First-principles data

## LaZr2NbO8 [C2], neutral V_Zr center (4-fold site), 24-atom host supercell, chemical potentials taken from the elemental phases
DFT-PBEsol results
remark: doubtful: the cell isn't fully relaxed
E_f: 14.74 eV

## Ba2LaRuO6 [P-1], neutral V_O center (site 3 of 3), 30-atom host supercell, chemical potentials taken from the elemental phases
DFT-PBEsol results
remark: not the ground state
E_f: 3.90 eV

## GaAl5P3As3 [Pmm2], neutral P_Al center (site 5 of 5), 24-atom host supercell, chemical potentials taken from the elemental phases
SCAN results
remark: doubtful: it includes the strain energy of another functional's geometry
E_f: 3.11 eV

## HgZn3S4 [R3m], neutral V_Hg center (site 2 of 2), 48-atom host supercell, chemical potentials taken from the elemental phases
SCAN+rVV10 results
remark: doubtful: it includes the strain energy of another functional's geometry
E_f: 1.93 eV

## Y2Pd5Si2 [P4/mmm], neutral V_Y center (12-fold site), 36-atom host supercell, chemical potentials taken from the elemental phases
OFR2 results
remark: doubtful: it includes the strain energy of another functional's geometry
E_f: 4.51 eV

## Ga4PAsSb2 [Amm2], neutral P_i center, 32-atom host supercell, chemical potentials taken from the elemental phases
DFT-r2SCAN results
E_f: 2.13 eV

## CaAuZn2Ge [I4mm], neutral V_Au center, 25-atom host supercell, chemical potentials taken from the elemental phases
PET-OMAD-S (machine-learned potential) results
E_f: 1.68 eV

## Y3GaN [Pm-3m], neutral V_Y center, 40-atom host supercell, chemical potentials taken from the elemental phases
DFT (LDA) results
remark: doubtful: it includes the strain energy of another functional's geometry
E_f: 2.47 eV

## Cd2Hg2ZnS5 [Cm], neutral Cd_Hg center (site 1 of 2), 50-atom host supercell, chemical potentials taken from the elemental phases
optB88-vdW results
remark: doubtful: it includes the strain energy of another functional's geometry
E_f: -1.17 eV

## CaTi4O8 [R-3m], neutral V_O center (site 1 of 2), 26-atom host supercell, chemical potentials taken from the elemental phases
DFT-HSE06 results
remark: doubtful: it includes the strain energy of another functional's geometry
E_f: 6.02 eV

## SrCr2As2 [I4/mmm], neutral H_i center, 25-atom host supercell, chemical potentials taken from the elemental phases
vdW-DF-C09 results
remark: not the ground state; doubtful: it includes the strain energy of another functional's geometry
E_f: -0.14 eV

## La3Fe2Cu2Si4 [Immm], neutral B interstitial, 33-atom cell, from the pure elements
DFT-HSE06 results
remark: doubtful: it includes the strain energy of another functional's geometry
E_f: 1.60 eV

## Li5NbO5 [C2/c], neutral V_O center (site 3 of 3), 44-atom host supercell, chemical potentials taken from the elemental phases
DFT-r2SCAN results
E_f: 6.52 eV

## BaThP2O8 [C2/c], neutral V_O center (site 3 of 4), 48-atom host supercell, chemical potentials taken from the elemental phases
DFT-r2SCAN results
remark: doubtful: the cell isn't fully relaxed
E_f: 5.01 eV

## Zr3C2Sn [P63/mmc], neutral Zr vacancy (3-fold site), 36-atom cell, from the pure elements
PET-MAD-S 1.6 (machine-learned potential) results
E_f: 4.78 eV

## Nb6MnRh [Pm-3], neutral Rh_Nb center, 32-atom host supercell, chemical potentials taken from the elemental phases
DFT-r2SCAN results
remark: doubtful: the cells may be in different spin or electronic states, so their differences needn't come from the stated change
E_f: -2.22 eV

## TiMoNi2Al4 [Pmm2], neutral V_Ni center (next to 6 Al, 4 Ni and 2 Ti), 32-atom host supercell, chemical potentials taken from the elemental phases
AM05 results
remark: doubtful: it includes the strain energy of another functional's geometry
E_f: 1.51 eV

## MgCd2S3 [Cm], neutral V_Mg center (site 2 of 2), 36-atom host supercell, chemical potentials taken from the elemental phases
optPBE-vdW results
remark: doubtful: it includes the strain energy of another functional's geometry
E_f: 5.87 eV

## RuCuO4 [Pnc2], neutral O vacancy (next to 2 Cu and 1 Ru), 24-atom cell, from the pure elements
SevenNet-0 (machine-learned potential) results
E_f: 0.84 eV

## Mg2TiSiN4 [Pmn21], neutral Cu_i center, 32-atom host supercell, chemical potentials taken from the elemental phases
DFT-PBEsol results
E_f: 4.31 eV

## Sc7In [Fm-3m], neutral In_Sc center (next to 2 In and 10 Sc), 32-atom supercell, Sc-rich conditions
PET-OMat-S (machine-learned potential) results
E_f: -0.07 eV

## CsKCdSn [Amm2], neutral Cd-on-Sn antisite (site 2 of 2), 32-atom cell, from the pure elements
PBEsol+D3 results
remark: doubtful: it includes the strain energy of another functional's geometry
E_f: 1.45 eV

## In5GaSb6 [P2], neutral V_In center (site 3 of 3), 24-atom host supercell, chemical potentials taken from the elemental phases
vdW-DF3-opt1 results
remark: doubtful: it includes the strain energy of another functional's geometry
E_f: 2.23 eV

## In2GaAl3P6 [C2], neutral V_P center (next to 2 Al and 2 In), 36-atom host supercell, chemical potentials taken from the elemental phases
PET-OMat-S (machine-learned potential) results
E_f: 2.62 eV

## Ni4AgIn [F-43m], neutral V_In center, 24-atom host supercell, chemical potentials taken from the elemental phases
SevenNet-0 (machine-learned potential) results
remark: not the ground state
E_f: 2.02 eV

## HfZrSSe3 [P2/m], neutral V_Zr center (next to 2 S and 4 Se), 24-atom host supercell, chemical potentials taken from the elemental phases
rVV10 results
E_f: 6.82 eV

## Ga8P7As [P1], neutral V_Ga center (site 2 of 8), 32-atom host supercell, chemical potentials taken from the elemental phases
DFT-r2SCAN results
E_f: 4.68 eV

## Zr6IrSb2 [P31m], neutral Zr_i center, 27-atom host supercell, chemical potentials taken from the elemental phases
SCAN+rVV10 results
remark: doubtful: it includes the strain energy of another functional's geometry
E_f: 4.72 eV

## Ba2Ag4Zn3Ga [P-4m2], neutral V_Ag center (site 1 of 3), 30-atom host supercell, chemical potentials taken from the elemental phases
PET-OMAD-S (machine-learned potential) results
E_f: 0.56 eV

## InAl2Sb3 [Pm], neutral V_In center (site 1 of 2), 24-atom host supercell, chemical potentials taken from the elemental phases
DFT (LDA) results
remark: doubtful: it includes the strain energy of another functional's geometry
E_f: 2.59 eV

## Ti3Ge [Pm-3n], neutral Ti vacancy, 32-atom cell, Ge-rich
DFT-PBEsol results
E_f: 0.87 eV

## ScInAl [P-6m2], neutral V_Al center, 36-atom host supercell, chemical potentials taken from the elemental phases
PET-OMat-S (machine-learned potential) results
E_f: 0.60 eV